Simulation summary

TiMg (Pm-3m) was studied in r2SCAN, where its volume per atom equals 18.8 Å³/atom.